compound, space group, case, theory, remark, A_iso(⁵⁵Mn) [MHz], dipolar part T of the ⁵⁵Mn hyperfine interaction (A∥ = a_iso + 2T) [MHz]
zinc-blende SiGe, F-43m, "interstitial Mn, an ordered alloy, charge 0, spin 3/2, about C3v symmetry, nucleus: Mn with 4 Si at 2.43 to 2.53 Å and 6 Ge at 2.77 to 2.86 Å, part of the defect and with the most spin", HSE, "transition-metal guests' couplings missed their lab check; the ground state is unsure; the orbital term is left out, and may be large", -145, 9.63
hexagonal GaN, -, "S_N-Mn_Ga associate, charge +1, spin 2, about Cs symmetry, nucleus: Mn with 3 N at 1.90 to 1.97 Å and 1 S at 2.34 Å, part of the defect and with the most spin", PBEsol on HSE06 geometries, "transition-metal guests' couplings missed their lab check; the orbital term is left out, and may be large", -32.3, 19.1
zinc-blende BN, -, "point defect Mn_B, charge 0, spin 2, about D2d symmetry, nucleus: Mn with 4 N at 1.81 to 1.82 Å, part of the defect and with the most spin", DD-PBE0 on HSE06 geometries, "transition-metal guests' couplings missed their lab check; the ground state is unsure; the orbital term is left out, and may be large", -75.6, 10.7
zinc-blende GaP, -, "point defect Mn_Ga, charge 0, spin 2, about C3v symmetry, nucleus: Mn with 4 P at 2.40 to 2.42 Å, part of the defect and with the most spin", HSE, "transition-metal guests' couplings missed their lab check; the orbital term is left out, and may be large", -74.4, -8.21
HfZrO4, Pc, "Mn on Hf's site, polar orthorhombic phase, Hf and Zr in alternate (001) planes, charge 0, spin 3/2, about C1 symmetry, nucleus: Mn with 6 O at 1.85 to 2.06 Å, part of the defect and with the most spin", DD-PBE0 on HSE06 geometries, "transition-metal guests' couplings missed their lab check; the orbital term is left out, and may be large", -125, 6.44